First-principles data

Within harmonic transition-state theory on RPBE//rev-vdW-DF2, the bond scission of adsorbed CH$_2$C(O)O that gives CHC(O)O* and H* on iridium (100) is found to have a log10 k$_{fwd}$ (s⁻¹) at 200 °C of 10.7, a log10 k$_{fwd}$ (s⁻¹) at 300 °C of 11.2, a log10 k$_{fwd}$ (s⁻¹) at 400 °C of 11.6 and a log10 k$_b$ (s⁻¹ per site, unit coverages) at 300 °C of 6.5.

the step Rh(1,5-COD)(Cp)* ⟶ Rh(cyclo[CH$_2$CH$_2$CHCHCH$_2$CHCHCH])(Cp)* + H* on the (100) surface of Rh (cod: 1,5-cyclooctadiene) was studied in harmonic transition-state theory on optB88-vdW//rev-vdW-DF2 (remark: the same calculation in rev-vdW-DF2 missed its lab check on barriers), where its log10 k$_{fwd}$ (s⁻¹) at 200 °C equals 3.5, its log10 k$_{fwd}$ (s⁻¹) at 300 °C equals 5.1, its log10 k$_{fwd}$ (s⁻¹) at 400 °C equals 6.3 and its log10 of the reaction probability per gas-surface collision at 300 °C equals 0.0.

the reaction MoHCp(CO)3* → MoHCp(CO)2* + CO* on Mo(110) precovered with 11.4 H per nm² (1.75 nm² cell) was studied in harmonic transition-state theory on optB88-vdW//rev-vdW-DF2 (remark: the same calculation in rev-vdW-DF2 missed its lab check on clean surfaces' barriers; it may split as it lands; the saddle has no imaginary mode on a rigid slab; DFT didn't follow the whole path; the saddle is mainly another motion than the bond's breaking; may be too fast, as any rise to the separated fragments isn't counted), where its log10 k$_{fwd}$ (s⁻¹) at 200 °C equals 12.3, its log10 k$_{fwd}$ (s⁻¹) at 300 °C equals 12.5 and its log10 k$_{fwd}$ (s⁻¹) at 400 °C equals 12.6.

Within harmonic transition-state theory on rev-vdW-DF2, breakdown of Ru(CH$_2$CHCHCH$_2$)(CO)$_3$* into Ru(CH$_2$CHCHCH$_2$)(CO)$_2$* and CO* on an Ru(0001) surface carrying a preadsorbed H layer of 10.1 atoms per nm² (1.59 nm² of surface per periodic cell) (remark: this method missed its lab check on clean surfaces' barriers; a ligand is bound by another atom than usual; the search may have missed a lower arrangement of the layer; may be too fast, as any rise to the separated fragments isn't counted) is found to have a log10 k$_{fwd}$ (s⁻¹) at 200 °C of 8.9, a log10 k$_{fwd}$ (s⁻¹) at 300 °C of 9.7 and a log10 k$_{fwd}$ (s⁻¹) at 400 °C of 10.2.